CH3Cl (No. 36)
functional: HSE06+D3
average volume per atom: 12 Å³ per atom

HBr phase III, (001) biaxial strain, ε_∥ = +2.4%, ε_⊥ = 0
functional: HSE06@PBE
calculated E_g (direct): 5.915 eV